Q: What does LDA give for TiS (No. 194)?
A: The bulk modulus B is 166 GPa.

Q: What does optB88-vdW give for NiPbCl₆ (No. 148)?
A: The minimum optical phonon frequency ω_min at the Γ point (imaginary modes negative) is 59.87 cm-1.

Task: estimate the GGA-PBEsol result for Fe₅GaAl₂ (No. 131).
Answer: formation enthalpy -0.23 eV atom⁻¹

Task: estimate the GAM result for Sc₄TiTe₃ (No. 221).
Answer: calculated band gap 0.00 eV

Task: estimate the GGA-PBEsol result for CoIr₃ (No. 221).
Answer: V/N 13.2 Å3/atom

Q: What does LDA (VWN) give for Co₃AgPd₂Sb₆ (No. 148)?
A: The D(E) averaged from about 0.4 eV below to about 0.4 eV above E_F is 0.654 states/eV per atom.

Task: estimate the HSE06+BSE result for C2H6N10O2 (P-1) (-2% biaxial strain in the (001) plane).
Answer: lowest direct exciton binding energy 1.635 eV, photon energy of the first optically allowed exciton resonance 3.481 eV and refractive index n at 589 nm with electron-hole interaction 1.913

Task: estimate the GGA-PBEsol result for In5AlP2As4 (P4mm).
Answer: formation enthalpy -0.05 eV atom⁻¹